Calculated properties

| crystal | system | functional | remark | result |
|---|---|---|---|---|
| ~20 Å melt-quenched TaN barrier between hcp Ru(0001) contacts | mean value from 3 small supercells, layers from the bottom up, close-packed rows in parallel | r²SCAN + Landauer transport | this method missed its lab check on sharp joins of pure metals; a learned potential made the glass | resistance-area product 8.27 fΩ m² |
| a free-standing (110) film of 6 cation layers cut from tetragonal (P42/nmc) ZrO2 | indexed on a 3.6 × 3.6 × 5.2 Å cell, with 1 NH3 taken up on each face per 26 Å² cell | r²SCAN+rVV10 | the same calculation in HSE06 missed its lab check; it may have no barrier to the lower form; sensitive to the arrangement of H; only metastable; the k-mesh can miss a band edge | ionisation energy I from bulk E_v at the face with higher E_vac 6.72 eV; bulk-referenced IP of the surface with the lower vacuum energy 6.67 eV |
| electron-impact ion-pair formation from gas-phase In(O)H giving InH⁺ and O⁻ | - | B2GP-PLYP-D3(BJ)//ωB97X-D3(BJ) | not checked against measurements | 0 K thermochemical threshold energy 10.00 eV |
| c-boron phosphide | Cu at an interstitial site | r2SCAN | - | copper Bader net charge at a total defect charge of +1 0.45 e |